{"formula": "ScZr2Ge3(103)", "sg": "Cmcm, No. 63", "xc": "r²SCAN", "surface formation energy [J m-2]": 1.21}
{"formula": "Li3FeN2(121)", "sg": "Ibam, No. 72", "xc": "r²SCAN", "surface formation energy [J m-2]": 0.94}